Calculated properties

Ba2Fe2O5 (P4/mmm), spins up-up-down-down
functional: GGA-PBEsol
net spin moment: 0.00 Bohr magnetons per atom

Ag2Mo2O7 (P-1)
functional: r²SCAN
ΘD (elastic): 258.1 K

Mn2Ni2PdPt (P4/mmm)
functional: GGA-PBEsol
aggregate shear-wave velocity VS: 2.395 km/s
ΘD (elastic): 341.2 K

C2N2Se3 (Pnma), pressurized to 1 GPa
functional: r2SCAN+D4
CBM effective mass: 0.66 m₀

CdHgMg4Se6 (P1)
functional: r²SCAN
enthalpy of formation: -1.14 eV atom⁻¹

Fe3Pt2Pd3 (P-4m2)
functional: MACE-MPA-0 (machine-learned potential)
V/N: 14.4 Å^3/atom

AgCo7 (Fmm2), biaxial ε∥ = +2%, (001) plane
functional: GGA-PBEsol
distance from silver to the furthest atom in its first coordination sphere: 2.608 angstrom
strain component in the direction normal to (001): -1.593 %

Pd12SbSn3 (Fmm2)
functional: SOGGA
electronic DOS in a window of about ±0.4 eV centered on the Fermi energy: 0.445 states/eV per atom

NiSe2Zr6 (P-62m)
functional: SevenNet-l3i5 (machine-learned potential)
elastic modulus C44: 50.13 GPa
Poisson's ratio (Voigt–Reuss–Hill average): 0.323
isotropic aggregate VP: 4.580 km/s
aggregate shear-wave velocity VS: 2.344 km/s
ΘD (elastic): 290.1 K

NaBaAgSnS4 (I-4)
functional: PET-OMat-S (machine-learned potential)
enthalpy of formation: -0.98 eV atom⁻¹

MoS8V2 (Cmm2)
functional: GGA-PBEsol
V/N: 25.4 Å^3/atom

C18H8B2N4O4 (P-1), pressurized to 2 GPa
functional: rVV10
remark: doubtful: two programs disagree under rVV10
CBM effective mass: 2.27 m₀

SrBi2TiO6 (R3), at 12 GPa
functional: r²SCAN
hole effective mass (harmonic mean over directions): 2.708 m₀

CuIrS4 (P2/m)
functional: r²SCAN
ρ: 5.976 g/cc
mean distance to the closest neighbouring atom: 2.233 angstrom
lattice parameter along the a axis: 4.605 angstrom
lattice parameter b: 3.476 angstrom
unit-cell edge length c: 6.671 angstrom
conventional unit-cell parameter β: 92.31 deg

Pb2Rh6SnTi3 (Immm)
functional: GGA-PBEsol
K0: 195 GPa

Cl4OW (I4)
functional: optB88-vdW
isotropic shear modulus μ (Hill approximation): 11.60 GPa
Young's modulus E in the Hill approximation: 28.54 GPa
elastic modulus C11: 19.80 GPa
elastic modulus C12: 10.75 GPa
elastic modulus C13: 10.05 GPa

O6PdRhSr (P312)
functional: PET-OMat-S (machine-learned potential)
remark: without LO-TO splitting
highest-frequency Γ mode without LO–TO splitting: 618 cm^-1

At3P (R-3), with the lattice vectors of AsAt3
functional: LDA
calculated bandgap: 1.35 eV

AlFe5Ni6 (Immm), +1.5% axial strain along [001] at fixed cross-section
functional: HSE
calculated bandgap: 0.00 eV

Au4In3Sb (P2/c)
functional: v2-sregTM
electronic DOS in a window of about ±0.4 eV centered on the Fermi energy: 0.344 states/eV per atom

Ba2O5W (Pnma), biaxial ε∥ = +0.5%, (001) plane
functional: PET-OMAD-S (machine-learned potential)
strain-induced change in total energy: 0.323 meV atom⁻¹
average of the two in-plane principal stresses (tension taken as positive): 0.698 GPa

HgKRbSb (P-3m1)
functional: GGA-PBEsol
enthalpy of formation: -0.27 eV atom⁻¹

Cr6IrRh (Pm-3), biaxial ε∥ = -1%, (001) plane
functional: PET-OMat-S (machine-learned potential)
strain-induced change in total energy: 3.495 meV atom⁻¹
average of the two in-plane principal stresses (tension taken as positive): -4.540 GPa

CaCo2Ga2 (I4/mmm)
functional: MS0
calculated bandgap: 0.00 eV